Calculated properties

MgHf6Rh5 [Immm, no. 71] by DFT (r2SCAN) => plasma frequency ω_p 3.01 eV, root mean square (RMS) electron velocity on the Fermi surface 3.27 ×10⁵ m/s, λ × ρ_0 19.0 ×10⁻¹⁶ Ω m², minimum plasma frequency 2.39 eV, ħω_p (max) 3.34 eV, resistivity–mean free path product along the best axis 16.1 ×10⁻¹⁶ Ω m²
Ce4AsS3 [I4/mmm, no. 139] by DFT (r2SCAN) => NN Ce–S separation 2.92 Å, NN Ce–As separation 2.94 Å
GeSb2Te4 (GST124) [Pbam, no. 55] by r²SCAN+rVV10 => ΔH_f -0.03 eV atom⁻¹; vs experiment: GeSb2Te4 (layered tetradymite-like, R-3m): formation enthalpy = -79.14 kJ/mol (298 K, silver-saturated, extrapolated from 455-505 K, EMF of galvanic cells)
Ta5Ru6Al [Immm, no. 71] by DFT (r2SCAN) => plasma frequency ω_p 3.35 eV, root mean square (RMS) electron velocity on the Fermi surface 3.22 ×10⁵ m/s, λ × ρ_0 15.4 ×10⁻¹⁶ Ω m², minimum plasma frequency 2.76 eV, ħω_p (max) 4.25 eV, resistivity–mean free path product along the best axis 9.31 ×10⁻¹⁶ Ω m²
CuNiSe2 [P-1, no. 2] by DFT (r2SCAN) => ε_2^inter(3 eV) 5.7, ε_2^inter(5 eV) 7.6
ordered CuGe0.5Si0.5As2 [I-4, no. 82] by DFT (r2SCAN) => 400–700 nm absorption cross section per volume of a sphere in water in the small-particle limit 14 μm²/μm³, 700–1350 nm absorption cross section per volume of a sphere in water in the small-particle limit 14 μm²/μm³
CuFeV2O7 [C2] by r²SCAN+U => electric field gradient V_zz at Cu 3.87 ×10²¹ V/m², EFG asymmetry parameter η at the Cu site 0.19, magnitude of the Cu quadrupole coupling constant 20.6 MHz, highest pure quadrupole resonance frequency of copper 10.3 MHz, electric field gradient V_zz at Fe 3.01 ×10²¹ V/m², EFG asymmetry parameter η at the Fe site 0.01
Rb3Ac3PuO8 [R-3m, no. 166] by DFT (r2SCAN) => m_h (∥ ab) 3.1 m₀, c-axis hole effective mass 43 m₀